DFT results

r2SCAN with HSE06 band edges run on SrGa2O4 (space group P21), interstitial Ga (remark: further charges may be stable) finished: FWHM at 300 K of the luminescence from hole capture by a centre of charge +1 = 0.66 eV
r2SCAN+rVV10 with HSE06 band edges run on ordered Sb2Se0.75S2.25 (space group P-1, No. 2), Se-on-Sb antisite defect, 2i position, fractional coordinates 0.36, 0.17, 0.47 finished: transition level (+/−) above E_v = 0.54 eV, transition level (+/−) below E_c = 1.14 eV
r2SCAN run on perovskite YRuO3(010), terminated by YO over O, from the bulk band edges finished: VBM depth below vacuum = 2.94 eV
r2SCAN with HSE06 band edges run on Ge(TeO3)2 (space group P21/c, No. 14), substitutional Cl on the O site, Wyckoff 4e, fractional coordinates (0.19, 0.09, 0.24), defect formation energy minimized over allowed chemical potentials finished: E_form at the VBM (q = +1) = -0.92 eV, E_form at the VBM (q = 0) = 2.21 eV, E_form at the VBM (q = -1) = 6.31 eV
HSE06 run on ordered Hf0.5Zr0.5O2 (space group Pc, No. 7), substitutional F on the O site neighboring substitutional Ta on the Hf site, chemically ordered alloy (remark: some electrons of Ta_Hf(-3) may be the host's own) finished: pair binding energy (positive if bound) for F(O)⁺ + Ta(Hf)³⁻ → (F(O)–Ta(Hf))²⁻ = 0.66 eV
HSE06 run on C4H7InO5 (space group Cmcm), (110) surface, ending in H over 2 H, C, CH, HO2 and C, from the bulk band edges finished: VBM depth below vacuum = 7.17 eV
HSE06 run on zinc-blende indium(III) phosphide, substitutional Si on the In site neighboring an In vacancy defect (remark: Si_In–v_In(+1) can rearrange into a lower defect; the host may rearrange around Si_In–v_In(+1); Si_In–v_In can rearrange into a lower defect; v_In(0) can rearrange into a lower defect; the host may rearrange around v_In(0); v_In can rearrange into a lower defect) finished: pair binding energy (positive if bound) for p-type limit, E_F = E_v = 0.07 eV
r2SCAN run on BiMg2O2(PO4) (space group Cmcm, No. 63), neutral O vacancy defect, 8e site (0.17, 0, 0), under O-rich conditions finished: defect formation energy = 4.58 eV